Computed values

Compound & Case & Theory & Remark & ΔE$_{B}$(In 1s, initial state) with respect to the pristine-film In average [eV] & In 1s BE shift (initial state only, same atom, defective minus pristine) [eV] \\
\hline
melt-quenched amorphous InGaZnO$_{4}$ (quench rate 3 K/ps) & In atom (bonded to 6 O; 3.91 Å from the defect) at interstitial H (charge +1; as a hydroxyl; nearest metals Zn at 2.4 Å, In at 2.7 Å, Zn at 2.9 Å, Ga at 3.0 Å and Zn at 3.0 Å) & r²SCAN & not checked against measurements; a learned potential made the glass; includes a lasting rearrangement of the glass; without the cell's charged background, about 0.2 eV higher per unit of positive charge; with the core hole its sign may differ & -0.49 & 0.01 \\